Computed values

## NaCl-type SnSe, -1% biaxial strain in the (001) plane
DFT (r2SCAN) results
energy relative to the unstrained cell: 2.726 meV/atom
mean in-plane stress, positive in tension: -1.595 GPa

## GaAl3N4 (P-43m), +2% biaxial strain in the (001) plane, other dimensions held
DFT-PBE results
energy relative to the unstrained cell: 10.75 meV/atom
mean in-plane stress, positive in tension: 7.734 GPa